formula & symmetry & system & method & remark & surface energy [J/m²] \\
\hline
orthorhombic FeSb$_{2}$ (0 1 0) surface & Pnnm & 16.1 Å thick layer & SevenNet-l3i5 (machine-learned potential) & - & 0.71 \\
B1 ZnO (1 1 0) surface & - & 10.7 Å thick layer & PET-OMat-S (machine-learned potential) & - & 1.38 \\
rock-salt CaS (0 0 1) surface & - & 8.5 Å thick layer & r2SCAN & doubtful: it includes the strain energy of another functional's geometry & 0.51 \\
tetragonal LaCu$_{2}$Ge$_{2}$ (1 0 0) surface & I4/mmm & 4.2 Å thick layer & PBEsol & - & 1.41 \\
half-Heusler NiZnSb (1 1 0) surface & - & 6.2 Å thick layer & MACE-MPA-0 (machine-learned potential) & - & 0.81 \\
tetragonal LaSbOSe$_{2}$ (1 0 0) surface & P4/nmm & 6.1 Å thick layer & PBE & - & 0.65 \\
monoclinic NiCu$_{3}$ (0 1 0) surface & C2/m & 6.3 Å thick layer & LDA & doubtful: it includes the strain energy of another functional's geometry & 2.31 \\
orthorhombic Ag$_{3}$Sn (1 0 0) surface & Pmmn & 4.8 Å thick layer & PBE & doubtful: it includes the strain energy of another functional's geometry & 0.51 \\
CdZnSe2 & P3m1 & (11-20) surface, 6.1 Å film & LDA & - & 0.42 \\
rhombohedral ordered CdS$_{0.5}$Te$_{0.5}$ (11$\bar{2}$0) surface & R3m & 4.4 Å thick layer & PBE & - & 0.16 \\
FeSi-type RuSi (0 0 1) surface & - & 7.0 Å thick layer & r2SCAN & - & 2.31 \\
L12 NiAu$_{3}$ (1 1 1) surface & - & 6.8 Å thick layer & PBE & doubtful: it includes the strain energy of another functional's geometry & 0.78 \\
tetragonal TiMoN (1 0 0) surface & I$\bar{4}$m2 & 8.4 Å thick layer & PBEsol & - & 2.10 \\
rhombohedral Ni$_{3}$S$_{2}$ (0001) surface & R32 & 9.3 Å thick layer & r2SCAN & doubtful: it includes the strain energy of another functional's geometry & 1.44 \\
Cd2ZnTe3 & Imm2 & (010) surface, 20.2 Å film & optB88-vdW & doubtful: it includes the strain energy of another functional's geometry & 0.34 \\
trigonal MgSnN$_{2}$ (11$\bar{2}$0) surface & P3m1 & 3.5 Å thick layer & PBE & - & 1.09 \\